We ran DFT (LDA) on TaMo3Se8 (Cm) (remark: doubtful: it includes the strain energy of another functional's geometry) and found that its formation energy from the elements is -0.7 eV per atom.